Calculated properties

| Formula | Space group | Case | Method | Calculated smallest direct gap [eV] |
|---|---|---|---|---|
| SrAlSiH | P3m1 | - | hybrid DFT (HSE06) | 1.744 |
| GaAlAsSb | Pmm2 | (010) surface plane, t_film = 10.5 Å | DFT (PBEsol) | 0.915 |